{"formula": "AlGaPAs", "sg": "Pmc2_1", "xc": "vdW-DF", "V/N [Å3/atom]": 23.4}
{"formula": "Ag2CuSn", "sg": "Pmn2_1", "xc": "GGA-PBE", "V/N [Å3/atom]": 17.9}